Calculations on silica [No. 122] with r2SCAN yield a vibrational free energy (50 K) of 105 meV/atom, a vibrational free energy (100 K) of 104 meV/atom, a vibrational free energy (200 K) of 98 meV/atom, a vibrational free energy (298 K) of 86 meV/atom, a vibrational free energy (600 K) of 22 meV/atom and a vibrational free energy (1000 K) of -112 meV/atom.

Calculations on gallium niobate [No. 13] with r2SCAN yield a vibrational free energy (50 K) of 72 meV/atom, a vibrational free energy (100 K) of 71 meV/atom, a vibrational free energy (200 K) of 64 meV/atom, a vibrational free energy (298 K) of 50 meV/atom, a vibrational free energy (600 K) of -28 meV/atom and a vibrational free energy (1000 K) of -185 meV/atom.

With r2SCAN, we obtain for BeZnSi2P4 [No. 82] a vibrational free energy (50 K) of 62 meV/atom, a vibrational free energy (100 K) of 60 meV/atom, a vibrational free energy (200 K) of 52 meV/atom, a vibrational free energy (298 K) of 36 meV/atom, a vibrational free energy (600 K) of -51 meV/atom and a vibrational free energy (1000 K) of -223 meV/atom.

Calculations on dolomite-type MnSn(BO3)2 with r2SCAN+U yield a vibrational free energy (50 K) of 99 meV/atom, a vibrational free energy (100 K) of 98 meV/atom, a vibrational free energy (200 K) of 92 meV/atom, a vibrational free energy (298 K) of 80 meV/atom, a vibrational free energy (600 K) of 13 meV/atom and a vibrational free energy (1000 K) of -127 meV/atom.

Calculations on ilmenite-type NaMgCl3 with r2SCAN yield a vibrational free energy (50 K) of 32 meV/atom, a vibrational free energy (100 K) of 28 meV/atom, a vibrational free energy (200 K) of 10 meV/atom, a vibrational free energy (298 K) of -19 meV/atom, a vibrational free energy (600 K) of -150 meV/atom and a vibrational free energy (1000 K) of -384 meV/atom.

Calculations on ordered ZnGeAs0.5P1.5 [No. 5] with r2SCAN yield a vibrational free energy (50 K) of 42 meV/atom, a vibrational free energy (100 K) of 39 meV/atom, a vibrational free energy (200 K) of 25 meV/atom, a vibrational free energy (298 K) of 0.0 meV/atom, a vibrational free energy (600 K) of -115 meV/atom and a vibrational free energy (1000 K) of -326 meV/atom.

Calculations on HfZrGa [Fmmm] with r2SCAN yield a vibrational free energy (50 K) of 26 meV/atom, a vibrational free energy (100 K) of 21 meV/atom, a vibrational free energy (200 K) of 0.0 meV/atom, a vibrational free energy (298 K) of -33 meV/atom, a vibrational free energy (600 K) of -177 meV/atom and a vibrational free energy (1000 K) of -428 meV/atom.

With r2SCAN+U, we obtain for VP2O7 [No. 15] a vibrational free energy (50 K) of 99 meV/atom, a vibrational free energy (100 K) of 98 meV/atom, a vibrational free energy (200 K) of 92 meV/atom, a vibrational free energy (298 K) of 79 meV/atom, a vibrational free energy (600 K) of 11 meV/atom and a vibrational free energy (1000 K) of -129 meV/atom.

With r2SCAN+U, we obtain for Mn3Cr3O8 [No. 12] a vibrational free energy (50 K) of 71 meV/atom, a vibrational free energy (100 K) of 70 meV/atom, a vibrational free energy (200 K) of 64 meV/atom, a vibrational free energy (298 K) of 50 meV/atom, a vibrational free energy (600 K) of -25 meV/atom and a vibrational free energy (1000 K) of -181 meV/atom.

Calculations on ZrCoP [No. 62] with r2SCAN yield a vibrational free energy (50 K) of 46 meV/atom, a vibrational free energy (100 K) of 44 meV/atom, a vibrational free energy (200 K) of 33 meV/atom, a vibrational free energy (298 K) of 12 meV/atom, a vibrational free energy (600 K) of -91 meV/atom and a vibrational free energy (1000 K) of -287 meV/atom.

Calculations on Cr5Ge3 [I4/mcm] with r2SCAN yield a vibrational free energy (50 K) of 30 meV/atom, a vibrational free energy (100 K) of 27 meV/atom, a vibrational free energy (200 K) of 9 meV/atom, a vibrational free energy (298 K) of -21 meV/atom, a vibrational free energy (600 K) of -154 meV/atom and a vibrational free energy (1000 K) of -390 meV/atom.

Calculations on TiSn6F16 [No. 15] with r2SCAN+rVV10 yield a vibrational free energy (50 K) of 40 meV/atom, a vibrational free energy (100 K) of 36 meV/atom, a vibrational free energy (200 K) of 17 meV/atom, a vibrational free energy (298 K) of -12 meV/atom, a vibrational free energy (600 K) of -140 meV/atom and a vibrational free energy (1000 K) of -367 meV/atom.

Calculations on AlRuO4 [No. 14] with r2SCAN yield a vibrational free energy (50 K) of 81 meV/atom, a vibrational free energy (100 K) of 81 meV/atom, a vibrational free energy (200 K) of 76 meV/atom, a vibrational free energy (298 K) of 65 meV/atom, a vibrational free energy (600 K) of -1 meV/atom and a vibrational free energy (1000 K) of -142 meV/atom.

With r2SCAN+U, we obtain for Ca3Ni2O7 [No. 36] a vibrational free energy (50 K) of 61 meV/atom, a vibrational free energy (100 K) of 59 meV/atom, a vibrational free energy (200 K) of 51 meV/atom, a vibrational free energy (298 K) of 35 meV/atom, a vibrational free energy (600 K) of -52 meV/atom and a vibrational free energy (1000 K) of -223 meV/atom.

Calculations on TlPt2S3 [P-3m1] with r2SCAN yield a vibrational free energy (50 K) of 35 meV/atom, a vibrational free energy (100 K) of 30 meV/atom, a vibrational free energy (200 K) of 9 meV/atom, a vibrational free energy (298 K) of -23 meV/atom, a vibrational free energy (600 K) of -160 meV/atom and a vibrational free energy (1000 K) of -401 meV/atom.

With r2SCAN, we obtain for barium orthosilicate [No. 11] a vibrational free energy (50 K) of 65 meV/atom, a vibrational free energy (100 K) of 62 meV/atom, a vibrational free energy (200 K) of 48 meV/atom, a vibrational free energy (298 K) of 26 meV/atom, a vibrational free energy (600 K) of -78 meV/atom and a vibrational free energy (1000 K) of -270 meV/atom.

With r2SCAN, we obtain for K2Mg(H2P2O7)2·2H2O [No. 2] a vibrational free energy (50 K) of 144 meV/atom, a vibrational free energy (100 K) of 143 meV/atom, a vibrational free energy (200 K) of 135 meV/atom, a vibrational free energy (298 K) of 122 meV/atom, a vibrational free energy (600 K) of 55 meV/atom and a vibrational free energy (1000 K) of -78 meV/atom.

With r2SCAN, we obtain for B82-Zr2Al a vibrational free energy (50 K) of 34 meV/atom, a vibrational free energy (100 K) of 30 meV/atom, a vibrational free energy (200 K) of 13 meV/atom, a vibrational free energy (298 K) of -15 meV/atom, a vibrational free energy (600 K) of -143 meV/atom and a vibrational free energy (1000 K) of -371 meV/atom.

With r2SCAN, we obtain for NiSi3P4 [No. 121] a vibrational free energy (50 K) of 60 meV/atom, a vibrational free energy (100 K) of 59 meV/atom, a vibrational free energy (200 K) of 50 meV/atom, a vibrational free energy (298 K) of 34 meV/atom, a vibrational free energy (600 K) of -54 meV/atom and a vibrational free energy (1000 K) of -227 meV/atom.

Calculations on LaZrO2N [No. 62] with r2SCAN yield a vibrational free energy (50 K) of 56 meV/atom, a vibrational free energy (100 K) of 54 meV/atom, a vibrational free energy (200 K) of 43 meV/atom, a vibrational free energy (298 K) of 23 meV/atom, a vibrational free energy (600 K) of -76 meV/atom and a vibrational free energy (1000 K) of -264 meV/atom.

Calculations on AgFe(CO3)2 [No. 148] with r2SCAN+U yield a vibrational free energy (50 K) of 100 meV/atom, a vibrational free energy (100 K) of 99 meV/atom, a vibrational free energy (200 K) of 89 meV/atom, a vibrational free energy (298 K) of 74 meV/atom, a vibrational free energy (600 K) of -4 meV/atom and a vibrational free energy (1000 K) of -157 meV/atom.

With r2SCAN, we obtain for ZrNbO4F [No. 17] a vibrational free energy (50 K) of 66 meV/atom, a vibrational free energy (100 K) of 64 meV/atom, a vibrational free energy (200 K) of 54 meV/atom, a vibrational free energy (298 K) of 37 meV/atom, a vibrational free energy (600 K) of -53 meV/atom and a vibrational free energy (1000 K) of -227 meV/atom.

Calculations on thorium triselenide [No. 11] with r2SCAN+rVV10 yield a vibrational free energy (50 K) of 23 meV/atom, a vibrational free energy (100 K) of 17 meV/atom, a vibrational free energy (200 K) of -9 meV/atom, a vibrational free energy (298 K) of -46 meV/atom, a vibrational free energy (600 K) of -203 meV/atom and a vibrational free energy (1000 K) of -471 meV/atom.

With r2SCAN, we obtain for CaAl2O4 [P21/m] a vibrational free energy (50 K) of 83 meV/atom, a vibrational free energy (100 K) of 82 meV/atom, a vibrational free energy (200 K) of 78 meV/atom, a vibrational free energy (298 K) of 68 meV/atom, a vibrational free energy (600 K) of 4 meV/atom and a vibrational free energy (1000 K) of -134 meV/atom.

Calculations on InRuO4 [No. 14] with r2SCAN yield a vibrational free energy (50 K) of 68 meV/atom, a vibrational free energy (100 K) of 66 meV/atom, a vibrational free energy (200 K) of 58 meV/atom, a vibrational free energy (298 K) of 42 meV/atom, a vibrational free energy (600 K) of -41 meV/atom and a vibrational free energy (1000 K) of -208 meV/atom.

Calculations on LiLa4AuO8 [No. 65] with r2SCAN yield a vibrational free energy (50 K) of 52 meV/atom, a vibrational free energy (100 K) of 50 meV/atom, a vibrational free energy (200 K) of 38 meV/atom, a vibrational free energy (298 K) of 18 meV/atom, a vibrational free energy (600 K) of -84 meV/atom and a vibrational free energy (1000 K) of -277 meV/atom.

With r2SCAN+U, we obtain for K2CoO2 [No. 14] a vibrational free energy (50 K) of 42 meV/atom, a vibrational free energy (100 K) of 39 meV/atom, a vibrational free energy (200 K) of 21 meV/atom, a vibrational free energy (298 K) of -6 meV/atom, a vibrational free energy (600 K) of -129 meV/atom and a vibrational free energy (1000 K) of -350 meV/atom.

With r2SCAN, we obtain for SrCaGe [No. 62] a vibrational free energy (50 K) of 23 meV/atom, a vibrational free energy (100 K) of 17 meV/atom, a vibrational free energy (200 K) of -8 meV/atom, a vibrational free energy (298 K) of -44 meV/atom, a vibrational free energy (600 K) of -198 meV/atom and a vibrational free energy (1000 K) of -464 meV/atom.

With r2SCAN, we obtain for CsReO4 [Pnma] a vibrational free energy (50 K) of 61 meV/atom, a vibrational free energy (100 K) of 54 meV/atom, a vibrational free energy (200 K) of 32 meV/atom, a vibrational free energy (298 K) of 2 meV/atom, a vibrational free energy (600 K) of -128 meV/atom and a vibrational free energy (1000 K) of -354 meV/atom.

With r2SCAN+rVV10, we obtain for K3Pb2PaS6 [No. 12] a vibrational free energy (50 K) of 27 meV/atom, a vibrational free energy (100 K) of 22 meV/atom, a vibrational free energy (200 K) of -1 meV/atom, a vibrational free energy (298 K) of -35 meV/atom, a vibrational free energy (600 K) of -182 meV/atom and a vibrational free energy (1000 K) of -437 meV/atom.

With r2SCAN+rVV10, we obtain for Ba3Sr3As4P2 [No. 189] a vibrational free energy (50 K) of 23 meV/atom, a vibrational free energy (100 K) of 17 meV/atom, a vibrational free energy (200 K) of -7 meV/atom, a vibrational free energy (298 K) of -44 meV/atom, a vibrational free energy (600 K) of -199 meV/atom and a vibrational free energy (1000 K) of -464 meV/atom.

With r2SCAN, we obtain for CrMnAs [No. 129] a vibrational free energy (50 K) of 29 meV/atom, a vibrational free energy (100 K) of 26 meV/atom, a vibrational free energy (200 K) of 6 meV/atom, a vibrational free energy (298 K) of -24 meV/atom, a vibrational free energy (600 K) of -160 meV/atom and a vibrational free energy (1000 K) of -400 meV/atom.